Computed values

Hf2RuGe (P21/m, no. 11) / r2SCAN meta-GGA / Ru-site bond length averaged over the 9 nearest neighbours 2.755 Å